1. cubic NaCrF6 in #225, substitutional Ca on the Na site (Ca_Na), site fraction 1/4: BLYP substitution energy -5.09 eV
2. cubic Fr2NaAsBr6 in #225, neutral Na monovacancy (V_Na), 40-atom supercell, elemental reference states: LAK (remark: doubtful: it includes the strain energy of another functional's geometry) E_form 3.89 eV
3. tetragonal Y2CoAl4Ge2 (001) in #139, 9.7 Å thick: PBEsol mean density of states in a window of roughly ±0.2 eV centred on EF 0.618 states/eV per atom
4. rhombohedral Cr2GaN (11-20) in #160, 4.2 Å thick: PBEsol+DMFT highest long-lived on-site d-electron moment in the paramagnetic (PM) phase 2.253 Bohr magnetons, largest instantaneous d-shell moment m_inst 2.861 Bohr magnetons
5. tetragonal SrAuP in #119, neutral P antisite on the Au site (P_Au), 30-atom supercell, elemental reference states: r2SCAN E_form 0.66 eV
6. Zn7S6Se in R3m: HISS computed maximum gap around the Fermi energy 3.175 eV, computed HOMO-LUMO gap 3.175 eV
7. ceria (CeO2) in #225: PBEsol computed maximum gap around the Fermi energy 1.988 eV, computed HOMO-LUMO gap 1.988 eV [expt.: band gap 3.2 eV (approximate value)]
8. BeNa2SnSe4 in I-42m: r2SCAN formation energy -0.86 eV per atom
9. rhombohedral BaCaBiBr in #166, neutral Br antisite on the Bi site (Br_Bi), 32 atoms per supercell: PBEsol (remark: doubtful: the moment doesn't fit the electron count, so bands are partly filled on this k-mesh) net spin magnetisation per cell 1.556 Bohr magnetons, max. atomic spin moment ms 0.063 Bohr magnetons
10. HfWMo2Si8 in Cmmm, neutral C interstitial, 24-atom cell, from the pure elements: PBEsol E_form 2.77 eV
11. monoclinic Pb2O3 (001) in #14, 7.2 Å thick: HSE06 specific surface energy 0.63 J/m2
12. InN in F-43m, Br substituting for N, 1 in 16: PBEsol (remark: doubtful) net spin magnetisation per cell 0.491 Bohr magnetons, max. atomic spin moment ms 0.017 Bohr magnetons